Simulation summary

Y5IrSe4 [I4/mmm] was studied in DFT-r2SCAN, where its absorption of a small sphere in water (400 to 700 nm) equals 19 μm²/μm³ and its absorption of a small sphere in water (700 to 1350 nm) equals 16 μm²/μm³. Within DFT-r2SCAN, Mg2Zn3Ga3 [Pmmm] is found to have an absorption of a small sphere in water (400 to 700 nm) of 4.4 μm²/μm³ and an absorption of a small sphere in water (700 to 1350 nm) of 1.7 μm²/μm³. Ca2Zn7In [P-4m2] was studied in DFT-r2SCAN, where its absorption of a small sphere in water (400 to 700 nm) equals 23 μm²/μm³ and its absorption of a small sphere in water (700 to 1350 nm) equals 3.8 μm²/μm³. Ag2Au2Ga [Cmcm, no. 63] was studied in DFT-r2SCAN, where its absorption of a small sphere in water (400 to 700 nm) equals 21 μm²/μm³ and its absorption of a small sphere in water (700 to 1350 nm) equals 2.2 μm²/μm³. ScHf3Pt4 [Pm, no. 6] was studied in DFT-r2SCAN, where its absorption of a small sphere in water (400 to 700 nm) equals 14 μm²/μm³ and its absorption of a small sphere in water (700 to 1350 nm) equals 6.8 μm²/μm³. Within DFT-r2SCAN, Ti3Pd12Ag [P4/mmm, no. 123] is found to have an absorption of a small sphere in water (400 to 700 nm) of 8.9 μm²/μm³ and an absorption of a small sphere in water (700 to 1350 nm) of 2.3 μm²/μm³. W3Pt11 [Amm2, no. 38] was studied in DFT-r2SCAN, where its absorption of a small sphere in water (400 to 700 nm) equals 8.1 μm²/μm³ and its absorption of a small sphere in water (700 to 1350 nm) equals 3.1 μm²/μm³. ZrZn [Pm-3m, no. 221] was studied in DFT-r2SCAN, where its absorption of a small sphere in water (400 to 700 nm) equals 12 μm²/μm³ and its absorption of a small sphere in water (700 to 1350 nm) equals 4.6 μm²/μm³. Ti2PS [R3m, no. 160] was studied in DFT-r2SCAN, where its absorption of a small sphere in water (400 to 700 nm) equals 21 μm²/μm³ and its absorption of a small sphere in water (700 to 1350 nm) equals 6.2 μm²/μm³. EuRh2Ge2 [I4/mmm, no. 139] was studied in DFT-r2SCAN, where its absorption of a small sphere in water (400 to 700 nm) equals 18 μm²/μm³ and its absorption of a small sphere in water (700 to 1350 nm) equals 6.5 μm²/μm³. NpCr2Si2C [P4/mmm] was studied in DFT-r2SCAN, where its absorption of a small sphere in water (400 to 700 nm) equals 12 μm²/μm³ and its absorption of a small sphere in water (700 to 1350 nm) equals 4.8 μm²/μm³. Within DFT-r2SCAN, CaNiIn2 [Cmcm, no. 63] is found to have an absorption of a small sphere in water (400 to 700 nm) of 16 μm²/μm³ and an absorption of a small sphere in water (700 to 1350 nm) of 7.0 μm²/μm³. Tc2As3 [P-1, no. 2] was studied in DFT-r2SCAN, where its absorption of a small sphere in water (400 to 700 nm) equals 7.5 μm²/μm³ and its absorption of a small sphere in water (700 to 1350 nm) equals 3.3 μm²/μm³. Within DFT-r2SCAN, Y5Ag4Zn [P4/mmm, no. 123] is found to have an absorption of a small sphere in water (400 to 700 nm) of 30 μm²/μm³ and an absorption of a small sphere in water (700 to 1350 nm) of 8.1 μm²/μm³. La2ZnN2 [I4/mmm, no. 139] was studied in DFT-r2SCAN, where its absorption of a small sphere in water (400 to 700 nm) equals 25 μm²/μm³ and its absorption of a small sphere in water (700 to 1350 nm) equals 12 μm²/μm³. Within DFT-r2SCAN, V6MoIr [Amm2, no. 38] is found to have an absorption of a small sphere in water (400 to 700 nm) of 9.8 μm²/μm³ and an absorption of a small sphere in water (700 to 1350 nm) of 3.4 μm²/μm³.